crystal	symmetry	system	functional	remark	result
ordered Ge1.5Si1.5N4	R3	-	PBE+D3(BJ)	-	calculated band-gap energy 2.83 eV
CsSi	I41/acd	biaxial ε_∥ = +2.25%, (100) plane	MACE-MPA-0 (machine-learned potential)	-	strain energy per atom 2.972 meV atom⁻¹; mean in-plane stress σ_∥ (positive = tensile) 0.520 GPa
VSe2	-	2D sheet	GGA-PBE	-	in-plane ⟨Y_2D⟩ 76.06 N/m; largest on-site spin moment 0.999 Bohr magnetons
Al2GaN3	Pmmn	-	GGA-PBE	doubtful: it includes the strain energy of another functional's geometry	formation energy from the elements -0.83 eV atom⁻¹